Computed values

With TASK on r²SCAN geometries, we obtain for Sb-doped ZnO (P63mc, 2.78% of Zn sites substituted, 1.2×10²¹ cm⁻³) (regular array of uncharged dopant atoms, r2SCAN-optimized cell of the undoped host, site point group 3m, spin-orbit effects omitted) (remark: the same calculation in HSE06 missed its lab check; another form is close in energy, and other methods may prefer it) a calculated doping-induced band gap change between the host-like band edges of 0.266 eV.
Calculations on Al-doped SiGe (F-43m, 8.7×10²⁰ cm⁻³, 3.7% of Ge sites substituted) (ordered alloy, periodic dopants in charge state q = 0, undoped lattice parameters from r2SCAN, w/o SOC) with LAK on r²SCAN geometries (remark: the same calculation in HSE06 missed its lab check) yield a calculated doping-induced band gap change between the host-like band edges of -0.065 eV.
Calculations on ZnO (P63mc) with Nb on 2.78% of the Zn sites (1.2×10²¹ cm⁻³) (periodic array of neutral dopants, at the undoped r2SCAN lattice, site symmetry m, no spin-orbit coupling) with LAK on r²SCAN geometries (remark: the same calculation in HSE06 missed its lab check; another form is close in energy, and other methods may prefer it) yield a calculated doping-induced band gap change between the host-like band edges of 0.034 eV.
With LAK on r²SCAN geometries, we obtain for β-Ga$_{2}$O$_{3}$:Ta (C2/m) with [Ta] = 1.6×10²¹ cm⁻³ (4.17% of the Ga sites) (neutral impurity under periodic boundary conditions, site surrounded by 6 O, cell held at the undoped r2SCAN lattice, without spin-orbit coupling) (remark: the same calculation in HSE06 missed its lab check) a calculated doping-induced band gap change between the host-like band edges of 0.056 eV.
With r2SCAN, we obtain for β-Ga$_{2}$O$_{3}$:H (C2/m) with [H] = 1.6×10²¹ cm⁻³ (2.78% of the O sites) (charge-neutral periodic doping, site bonded to 3 gallium atoms (1 tetrahedral), cell fixed to the undoped r2SCAN lattice, dopant site symmetry m, no spin-orbit interaction) (remark: the same calculation in HSE06 missed its lab check; another form is close in energy, and other methods may prefer it) a calculated doping-induced band gap change between the host-like band edges of 0.221 eV.
Calculations on Be-doped InP (F-43m, 7.3×10²⁰ cm⁻³, 3.7% of In sites substituted) (ordered doping with neutral centers, lattice parameters constrained to undoped r2SCAN+rVV10 values, excluding spin-orbit coupling) with LAK on r²SCAN geometries (remark: the same calculation in HSE06 missed its lab check) yield a calculated doping-induced band gap change between the host-like band edges of 0.002 eV.
With LAK on r²SCAN geometries, we obtain for F-43m GaAs with [Si_As] = 1.4×10²¹ cm⁻³ (6.25% of As sites) (periodic charge-neutral doping, pristine r2SCAN lattice constants, SOC not included) (remark: the same calculation in HSE06 missed its lab check) a calculated doping-induced band gap change between the host-like band edges of 0.001 eV.
Calculations on the 3C polytype of SiC (F-43m) with tin substituting for 3.7% of the silicon at a dopant density of 1.8×10²¹ cm⁻³ (periodic charge-neutral doping, pristine r2SCAN lattice constants, SOC not included) with LAK on r²SCAN geometries (remark: the same calculation in HSE06 missed its lab check) yield a calculated doping-induced band gap change between the host-like band edges of -0.071 eV.
Calculations on Si$_{3}$Ge:Al (P-4m2, [Al] = 1.9×10²⁰ cm⁻³, 1.56% of Ge sites) (ordered alloy, periodic dopants in charge state q = 0, undoped lattice parameters from r2SCAN, w/o SOC) with LAK on r²SCAN geometries (remark: the same calculation in HSE06 missed its lab check) yield a calculated doping-induced band gap change between the host-like band edges of -0.028 eV.
With LAK on r²SCAN geometries, we obtain for hexagonal GaN (P63mc) in which Mg substitutes for 1.39% of the Ga (dopant concentration 6.1×10²⁰ cm⁻³) (periodic charge-neutral doping, pristine r2SCAN lattice constants, SOC not included) (remark: the same calculation in HSE06 missed its lab check) a calculated doping-induced band gap change between the host-like band edges of 0.005 eV.
Calculations on SiGe (F-43m) with B on 0.926% of the Si sites (2.2×10²⁰ cm⁻³) (ordered alloy, periodic array of neutral dopants, at the undoped r2SCAN lattice, no spin-orbit coupling) with r2SCAN (remark: the same calculation in HSE06 missed its lab check) yield a calculated doping-induced band gap change between the host-like band edges of -0.008 eV.
Calculations on 4H-SiC:B (P63mc, 0.781% of Si sites, [B] = 3.8×10²⁰ cm⁻³) (ordered array of neutral impurities on hexagonal (h) sites, 4 nearest-neighbor C, pure host's r2SCAN lattice, local symmetry 3m, spin-orbit coupling neglected) with TASK on r²SCAN geometries (remark: the same calculation in HSE06 missed its lab check; another form is close in energy, and other methods may prefer it) yield a calculated doping-induced band gap change between the host-like band edges of -0.059 eV.
Calculations on SnO2 (P42/mnm) with Ce on 3.12% of the Sn sites (8.6×10²⁰ cm⁻³) (periodic array of neutral dopants, at the undoped r2SCAN lattice, no spin-orbit coupling) with r2SCAN (remark: the same calculation in HSE06 missed its lab check) yield a calculated doping-induced band gap change between the host-like band edges of 0.194 eV.
With HSE06 on r²SCAN geometries, we obtain for Lu-substituted In$_{2}$O$_{3}$ (Ia-3, 6.25% of the In sublattice, dopant concentration 1.9×10²¹ cm⁻³) (periodic supercell, dopant charge state q = 0, site next to 6 O, undoped r2SCAN cell parameters, site point group 2, SOC not included) (remark: this method missed its lab check; another form is close in energy, and other methods may prefer it) a calculated doping-induced band gap change between the host-like band edges of 0.194 eV.
Calculations on β-Ga$_{2}$O$_{3}$:Nb (C2/m) with [Nb] = 1.6×10²¹ cm⁻³ (4.17% of the Ga sites) (neutral impurity under periodic boundary conditions, site surrounded by 6 O, site-symmetry group m (C$_{s}$), cell held at the undoped r2SCAN lattice, without spin-orbit coupling) with TASK on r²SCAN geometries (remark: the same calculation in HSE06 missed its lab check; dopant states pin the Fermi level, so the carrier count is an estimate) yield a calculated doping-induced band gap change between the host-like band edges of 0.156 eV.
With HSE06 on r²SCAN geometries, we obtain for 1.56 at.% Pb-substituted Si (Fd-3m, impurity density 7.7×10²⁰ cm⁻³) (periodic charge-neutral doping, pristine r2SCAN lattice constants, SOC not included) (remark: this method missed its lab check) a calculated doping-induced band gap change between the host-like band edges of -0.079 eV.
With HSE06 on r²SCAN geometries, we obtain for C-doped SiGe (F-43m, 7.3×10²⁰ cm⁻³, 3.12% of Ge sites substituted) (ordered alloy, periodic dopants in charge state q = 0, undoped lattice parameters from r2SCAN, w/o SOC) (remark: this method missed its lab check; other states lie between the host-like edges) a calculated doping-induced band gap change between the host-like band edges of -0.024 eV.
With TASK on r²SCAN geometries, we obtain for Si$_{3}$Ge (space group P-4m2) with 12.5% of the Ge atoms replaced by C (1.5×10²¹ cm⁻³) (ordered alloy, periodic dopants in charge state q = 0, undoped lattice parameters from r2SCAN, w/o SOC) (remark: the same calculation in HSE06 missed its lab check) a calculated doping-induced band gap change between the host-like band edges of 0.016 eV.
With TASK on r²SCAN geometries, we obtain for P42/mnm SnO$_{2}$ containing 8.6×10²⁰ Hf atoms/cm³ in place of 3.12% of the Sn atoms (periodic charge-neutral doping, pristine r2SCAN lattice constants, SOC not included) (remark: the same calculation in HSE06 missed its lab check) a calculated doping-induced band gap change between the host-like band edges of 0.119 eV.
Calculations on GaN (P63mc) with Be on 2.08% of the Ga sites (9.2×10²⁰ cm⁻³) (periodic array of neutral dopants, at the undoped r2SCAN lattice, no spin-orbit coupling) with r2SCAN (remark: the same calculation in HSE06 missed its lab check) yield a calculated doping-induced band gap change between the host-like band edges of 0.007 eV.
With r2SCAN, we obtain for ZnO (P63mc) with Sb on 1.39% of the Zn sites (5.9×10²⁰ cm⁻³) (periodic array of neutral dopants, at the undoped r2SCAN lattice, site symmetry 3m, no spin-orbit coupling) (remark: the same calculation in HSE06 missed its lab check; another form is close in energy, and other methods may prefer it) a calculated doping-induced band gap change between the host-like band edges of 0.327 eV.
Calculations on 0.463 at.% Sn-substituted Ge (Fd-3m, impurity density 2.0×10²⁰ cm⁻³) (periodic dopants in the neutral charge state, undoped r2SCAN lattice vectors, spin-orbit effects omitted, bottom of the conduction band taken at L) with LAK on r²SCAN geometries (remark: the same calculation in HSE06 missed its lab check) yield a calculated doping-induced band gap change between the host-like band edges of 0.000 eV.
Calculations on GaN (P63mc) with Ge on 6.25% of the Ga sites (2.7×10²¹ cm⁻³) (periodic array of neutral dopants, at the undoped r2SCAN lattice, no spin-orbit coupling) with LAK on r²SCAN geometries (remark: the same calculation in HSE06 missed its lab check) yield a calculated doping-induced band gap change between the host-like band edges of -0.202 eV.
With TASK on r²SCAN geometries, we obtain for InGaZnO$_{4}$:Mg (R3m, 11.1% substitution on the Zn site, [Mg] = 1.4×10²¹ cm⁻³) (layered Ga/Zn ordering, periodically repeated neutral impurities, r2SCAN lattice of the pure host crystal, spin-orbit coupling not included) (remark: the same calculation in HSE06 missed its lab check) a calculated doping-induced band gap change between the host-like band edges of 0.111 eV.
Calculations on F-43m InP with [Sn_In] = 1.2×10²¹ cm⁻³ (6.25% of In sites) (ordered doping with neutral centers, lattice parameters constrained to undoped r2SCAN+rVV10 values, excluding spin-orbit coupling) with HSE06 on r²SCAN geometries (remark: this method missed its lab check) yield a calculated doping-induced band gap change between the host-like band edges of -0.159 eV.
With r2SCAN, we obtain for Si (Fd-3m) with C on 3.12% of the Si sites (1.5×10²¹ cm⁻³) (periodic array of neutral dopants, at the undoped r2SCAN lattice, no spin-orbit coupling) (remark: the same calculation in HSE06 missed its lab check) a calculated doping-induced band gap change between the host-like band edges of 0.013 eV.
With TASK on r²SCAN geometries, we obtain for In-doped SiGe (F-43m, 2.2×10²⁰ cm⁻³, 0.926% of Si sites substituted) (ordered alloy, periodic dopants in charge state q = 0, undoped lattice parameters from r2SCAN, w/o SOC) (remark: the same calculation in HSE06 missed its lab check) a calculated doping-induced band gap change between the host-like band edges of -0.052 eV.
Calculations on Si-doped InAs (F-43m, 6.6×10²⁰ cm⁻³, 3.7% of In sites substituted) (ordered doping with neutral centers, lattice parameters constrained to undoped r2SCAN+rVV10 values, excluding spin-orbit coupling) with r2SCAN (remark: the same calculation in HSE06 missed its lab check) yield a calculated doping-induced band gap change between the host-like band edges of -0.109 eV.
Calculations on InGaZnO$_{4}$:Ta (R3m, 25% substitution on the Ga site, [Ta] = 3.1×10²¹ cm⁻³) (layered Ga/Zn ordering, periodically repeated neutral impurities, r2SCAN lattice of the pure host crystal, spin-orbit coupling not included) with LAK on r²SCAN geometries (remark: the same calculation in HSE06 missed its lab check; dopant states pin the Fermi level, so the carrier count is an estimate) yield a calculated doping-induced band gap change between the host-like band edges of 0.219 eV.
With TASK on r²SCAN geometries, we obtain for Ge-doped GaAs (F-43m, 6.9×10²⁰ cm⁻³, 3.12% of As sites substituted) (periodic charge-neutral doping, pristine r2SCAN lattice constants, SOC not included) (remark: the same calculation in HSE06 missed its lab check) a calculated doping-induced band gap change between the host-like band edges of -0.067 eV.
With LAK on r²SCAN geometries, we obtain for F-43m SiGe with [C_Ge] = 1.5×10²¹ cm⁻³ (6.25% of Ge sites) (ordered alloy, periodic dopants in charge state q = 0, undoped lattice parameters from r2SCAN, w/o SOC) (remark: the same calculation in HSE06 missed its lab check; other states lie between the host-like edges) a calculated doping-induced band gap change between the host-like band edges of -0.018 eV.
With TASK on r²SCAN geometries, we obtain for InGaZnO$_{4}$:Hf (R3m, 25% substitution on the In site, [Hf] = 3.1×10²¹ cm⁻³) (layered Ga/Zn ordering, periodically repeated neutral impurities, r2SCAN lattice of the pure host crystal, spin-orbit coupling not included) (remark: the same calculation in HSE06 missed its lab check) a calculated doping-induced band gap change between the host-like band edges of -0.002 eV.